Simulation summary

crystal; symmetry; theory; result
tetragonal Al5RhSc; P4/mmm, no. 123; r2SCAN; "nearest neighbours (Rh–Al) 2.50 Å; nearest neighbours (Al–Al) 2.72 Å; nearest neighbours (Sc–Al) 2.89 Å"
orthorhombic PdRu3Ti4; Pmmm, no. 47; r2SCAN; "nearest neighbours (Ti–Ru) 2.61 Å; nearest neighbours (Ti–Pd) 2.68 Å"